| formula | symmetry | case | theory | remark | result |
|---|---|---|---|---|---|
| orthorhombic Mo3RhAl4 | Cmmm | - | BEEF-vdW | - | calculated bandgap 0.00 eV |
| tetragonal Mn2Sn | I4/mmm | - | GGA-PBEsol | - | ρ_calc 8.880 g/cc; average nearest-neighbour interatomic distance 2.586 Å; lattice constant a 3.174 Å; lattice parameter c 8.488 Å; mean bond length between the Mn site and its 14 nearest neighbours 2.820 Å |
| tetragonal Zn2SeTe | P4/mmm | - | r2SCAN meta-GGA | - | ρ_calc 6.599 g/cc; average nearest-neighbour interatomic distance 2.764 Å; lattice constant a 3.909 Å; lattice parameter c 5.556 Å; mean bond length between the Zn site and its 6 nearest neighbours 2.769 Å |
| tetragonal MoSnS4 | I-4 | in the HfSnS4 lattice | SOGGA11-X | doubtful | calculated bandgap 1.12 eV |
| tetragonal BaMg2Au2 | I4/mmm | - | PET-MAD-S 1.6 (machine-learned potential) | without LO-TO splitting | highest phonon wavenumber at q = 0 (without LO–TO splitting) 247 cm^-1 |
| monoclinic Rb2LiIrI5Br | Cm | - | r2SCAN meta-GGA | - | maximum zone-centre vibrational frequency of the computational cell 284.6 cm^-1; mixing energy relative to Rb2LiIrBr6 and Rb2LiIrI6 in the P-3m1 structure 0.897 meV atom⁻¹ |
| tetragonal Ca6AgAuIn4 | I4/mmm | - | HSE06 hybrid DFT | - | average volume per atom 27.6 Å^3/atom |
| orthorhombic YAgTe2 | P2_12_12_1 | - | GGA-PBEsol | without LO-TO splitting | highest phonon wavenumber at q = 0 (without LO–TO splitting) 186 cm^-1 |
| cubic CaPb3F8 | Pm-3m | - | GGA-PBEsol | - | ΔE_f -2.75 eV per atom |
| AgGaPH | P3m1 | - | r2SCAN meta-GGA | - | directionally averaged hole effective mass (harmonic mean) 0.300 m0 |
| orthorhombic BaSr2O3 | Cmcm | - | r2SCAN meta-GGA | - | direction-averaged optical dielectric constant 3.850; n_∞ (orientational average) 1.962 |
| cubic Na3ScO3 | Pm-3m | - | GGA-PBEsol | - | isotropic Poisson ratio (VRH) 0.229; longitudinal sound velocity v_l (polycrystalline) 7.827 km s⁻¹; transverse elastic wave velocity in the polycrystal 4.639 km s⁻¹; elastic Debye temperature θ_D 656.1 K |